Within PBEsol on HSE06 geometries, the point defect Sb_La in hexagonal lanthanum sesquioxide (charge +1, spin 1/2, about C3v symmetry, nucleus: Sb with 4 O at 1.99 Å, part of the defect and with the most spin) (remark: this charge is never the stable one) is found to have a ¹²¹Sb NQCC of 100 MHz and a Voronoi spin population of the atom of 0.332 electrons.